Calculated properties

compound  theory  remark  result
amorphous ZnO–SnO₂–In₂O₃ (46.9 mol% ZnO, 41.3 mol% SnO₂, 11.7 mol% In₂O₃)  r²SCAN+rVV10  a learned potential made the glass  harmonic heat capacity (500 K) 0.470 J/(g K); harmonic heat capacity (600 K) 0.484 J/(g K)
amorphous As₂₂Se₄₉S₂₉ (at.%)  r²SCAN+rVV10  a learned potential made the glass  density 3.68 g/cm³